A neutral O-site vacancy (VO) (next to 3 Sn and 1 Zn) in ZnSn<sub>2</sub>O<sub>3</sub> [Pmmn] (supercell of 24 atoms) was studied in GW (G0W0 from r²SCAN), where its calculated widest gap in the density of states around E<sub>F</sub> equals 0.869 eV and its calculated electronic gap between occupied and empty levels equals 0.869 eV.

Within HSE06, In2Al6As3Sb5 [R3m] is found to have a calculated widest gap in the density of states around E<sub>F</sub> of 0.462 eV and a calculated electronic gap between occupied and empty levels of 0.462 eV.